DFT results

compound & space group & case & measured & method & result \\
\hline
hexagonal Nb$_4$SiC$_2$P & P$\bar{6}$m2 & - & - & PBEsol & elastic constant C33 358.5 GPa; elastic constant C44 207.4 GPa; Poisson's ratio (Hill average) 0.264; longitudinal speed of sound in a polycrystal 7.585 km/s; transverse speed of sound in a polycrystal 4.294 km/s; elastic Debye temperature 597.1 K \\
tetragonal TaAl$_2$W$_3$ & P4/mmm & - & - & PBEsol & elastic constant C33 408.2 GPa; elastic constant C44 99.75 GPa; Poisson's ratio (Hill average) 0.318; longitudinal speed of sound in a polycrystal 4.974 km/s; transverse speed of sound in a polycrystal 2.570 km/s; elastic Debye temperature 343.2 K \\
rhombohedral Sc$_2$ZnAl$_3$ & R$\bar{3}$m & - & - & PBEsol & elastic constant C33 190.7 GPa; elastic constant C44 66.81 GPa; Drude plasma energy (mean over directions) 4.266 eV; Drude plasma energy (along c) 4.488 eV; resistivity times mean free path, ρλ (mean over directions) 11.83 10⁻¹⁶ Ω m²; resistivity times mean free path, ρλ (in the basal plane) 13.07 10⁻¹⁶ Ω m² \\
NbPt4 & I4/m & - & - & HSE06 & elastic constant C33 375.4 GPa; elastic constant C44 119.8 GPa; Poisson's ratio (Hill average) 0.349; longitudinal speed of sound in a polycrystal 4.586 km/s; transverse speed of sound in a polycrystal 2.210 km/s; elastic Debye temperature 297.0 K \\
hexagonal KInO$_2$ & P6$_3$/mmc & - & - & PBEsol & elastic constant C33 165.8 GPa; elastic constant C44 37.80 GPa; Poisson's ratio (Hill average) 0.279; longitudinal speed of sound in a polycrystal 5.519 km/s; transverse speed of sound in a polycrystal 3.056 km/s; elastic Debye temperature 416.3 K \\
hexagonal SrCu$_3$Si$_2$ & P6/mmm & - & - & PBEsol & elastic constant C33 205.5 GPa; elastic constant C44 58.38 GPa; Drude plasma energy (mean over directions) 5.645 eV; Drude plasma energy (in the basal plane) 5.179 eV; Drude plasma energy (along c) 6.477 eV; resistivity times mean free path, ρλ (mean over directions) 11.31 10⁻¹⁶ Ω m² \\
chalcopyrite CuGaSe$_2$ & - & at a pressure of 2 GPa & CuGaSe2 (chalcopyrite, I-42d) at ambient pressure: Debye temperature = 275 K & r2SCAN & elastic constant C33 106.9 GPa; elastic constant C44 44.77 GPa; Poisson's ratio (Hill average) 0.320; longitudinal speed of sound in a polycrystal 4.649 km/s; transverse speed of sound in a polycrystal 2.393 km/s; elastic Debye temperature 287.9 K \\
PtAgCu & I4mm & - & - & PBEsol & elastic constant C33 199.0 GPa; elastic constant C44 86.38 GPa; Drude plasma energy (mean over directions) 6.994 eV; Drude plasma energy (in the basal plane) 7.377 eV; Drude plasma energy (along c) 6.156 eV; resistivity times mean free path, ρλ (mean over directions) 8.500 10⁻¹⁶ Ω m² \\
hexagonal Ti$_4$C$_2$SSe & P$\bar{6}$m2 & - & - & PBEsol & elastic constant C33 360.1 GPa; elastic constant C44 166.6 GPa; Poisson's ratio (Hill average) 0.202; longitudinal speed of sound in a polycrystal 8.287 km/s; transverse speed of sound in a polycrystal 5.063 km/s; elastic Debye temperature 716.2 K \\
hexagonal Ti$_4$AuAsO$_2$ & P$\bar{6}$m2 & - & - & PBEsol & elastic constant C33 312.3 GPa; elastic constant C44 108.1 GPa; Poisson's ratio (Hill average) 0.292; longitudinal speed of sound in a polycrystal 6.126 km/s; transverse speed of sound in a polycrystal 3.318 km/s; elastic Debye temperature 469.7 K \\
tetragonal Mg$_2$Zr$_2$Zn & I4/mmm & - & - & PBEsol & elastic constant C33 86.85 GPa; elastic constant C44 60.17 GPa; Drude plasma energy (mean over directions) 3.725 eV; Drude plasma energy (in the basal plane) 4.337 eV; Drude plasma energy (along c) 2.001 eV; resistivity times mean free path, ρλ (mean over directions) 15.20 10⁻¹⁶ Ω m² \\
tetragonal HfTiN$_2$O & I4mm & - & - & r2SCAN & elastic constant C33 277.0 GPa; elastic constant C44 23.93 GPa; Poisson's ratio (Hill average) 0.378; longitudinal speed of sound in a polycrystal 6.394 km/s; transverse speed of sound in a polycrystal 2.832 km/s; elastic Debye temperature 380.4 K \\
hexagonal CaCu$_2$Ga$_3$ & P6/mmm & - & - & PBEsol & elastic constant C33 200.7 GPa; elastic constant C44 58.68 GPa; Drude plasma energy (mean over directions) 6.170 eV; Drude plasma energy (in the basal plane) 6.213 eV; Drude plasma energy (along c) 6.081 eV; resistivity times mean free path, ρλ (mean over directions) 12.83 10⁻¹⁶ Ω m² \\
tetragonal YPtZnAl$_2$ & I4mm & - & - & PBEsol & elastic constant C33 158.8 GPa; elastic constant C44 46.50 GPa; Drude plasma energy (mean over directions) 5.355 eV; Drude plasma energy (in the basal plane) 5.558 eV; Drude plasma energy (along c) 4.925 eV; resistivity times mean free path, ρλ (mean over directions) 11.54 10⁻¹⁶ Ω m² \\
tetragonal TaW$_2$N$_3$ & P4/mmm & - & - & HSE06 & elastic constant C33 784.9 GPa; elastic constant C44 188.2 GPa; Poisson's ratio (Hill average) 0.241; longitudinal speed of sound in a polycrystal 6.914 km/s; transverse speed of sound in a polycrystal 4.041 km/s; elastic Debye temperature 587.5 K \\
hexagonal V$_2$NP & P6$_3$/mmc & - & - & HSE06 & elastic constant C33 391.0 GPa; elastic constant C44 181.7 GPa; Poisson's ratio (Hill average) 0.313; longitudinal speed of sound in a polycrystal 8.127 km/s; transverse speed of sound in a polycrystal 4.237 km/s; elastic Debye temperature 640.9 K \\